Simulation summary

We ran r²SCAN+U on trigonal BaMnAsO₆ (P312) (remark: without LO-TO splitting) and found that its highest zone-center phonon frequency is 698 cm⁻¹.
We ran r²SCAN+rVV10 on orthorhombic Rb₃ZnBr₅ (Pnma) (remark: without LO-TO splitting) and found that its highest zone-center phonon frequency is 239 cm⁻¹.
We ran r²SCAN+rVV10 on orthorhombic CsCu₂I₃ (Cmcm) (remark: has imaginary modes; without LO-TO splitting) and found that its highest zone-center phonon frequency is 157 cm⁻¹.
We ran r²SCAN+rVV10 on rhombohedral tin thiohypodiphosphate (Sn₂P₂S₆) (R3̄) (remark: without LO-TO splitting) and found that its highest zone-center phonon frequency is 560 cm⁻¹.
When tetragonal AgZnVO₄ (I4̄) is calculated with r2SCAN (remark: without LO-TO splitting), the highest zone-center phonon frequency is 851 cm⁻¹.
When orthorhombic CaPt₃O₆ (Cmmm) is calculated with r2SCAN (remark: without LO-TO splitting), the highest zone-center phonon frequency is 680 cm⁻¹.
When cubic Ti₈ON₇ (Fm3̄m) is calculated with r2SCAN (remark: without LO-TO splitting), the highest zone-center phonon frequency is 674 cm⁻¹.
We ran r²SCAN+rVV10 on RbTmS2 (R-3m) (remark: without LO-TO splitting) and found that its highest zone-center phonon frequency is 287 cm⁻¹.